Computed values

Within r²SCAN+rVV10, PbS2 (P63mc) is found to have a ρ of 6.193 g cm⁻³, a mean nearest-neighbor separation of 2.687 Å, a lattice parameter a of 3.824 Å, a c lattice constant of 11.49 Å and a mean Pb-site bond distance (CN = 6) of 2.688 Å.

Ti₂Si₅C₅Sn₂ (R3m) was studied in r2SCAN meta-GGA, where its ρ equals 4.362 g cm⁻³, its mean nearest-neighbor separation equals 2.016 Å, its lattice parameter a equals 3.204 Å, its c lattice constant equals 68.56 Å and its mean Ti-site bond distance (CN = 4) equals 2.666 Å.

Ni₂Pt (P-3m1) was studied in DFT (PBEsol), where its ρ equals 14.09 g cm⁻³, its mean nearest-neighbor separation equals 2.486 Å, its lattice parameter a equals 2.625 Å, its c lattice constant equals 6.172 Å and its mean Ni-site bond distance (CN = 12) equals 2.573 Å.

Nb₂GeAs₃ (P-4m2) was studied in r2SCAN meta-GGA, where its ρ equals 7.698 g cm⁻³, its mean nearest-neighbor separation equals 2.690 Å, its lattice parameter a equals 3.646 Å, its c lattice constant equals 7.843 Å and its mean Nb-site bond distance (CN = 9) equals 2.752 Å.